Computed values

lead titanate (P4mm) (at a pressure of 4 GPa) was studied in DFT (r2SCAN), where its hole mass (harmonic mean over directions) equals 0.473 m_e. Within DFT (PBEsol), MoTaC2 (P-6m2) is found to have a phonon-limited resistivity at 300 K of 30.0 μΩ cm. CdAs2O6 (P-31m) (+1.5% uniaxial strain along [0001]) was studied in HSE06@PBE, where its computed band gap equals 3.88 eV. HfTiCAs (P4/mmm) was studied in DFT (PBEsol), where its bulk modulus equals 165 GPa.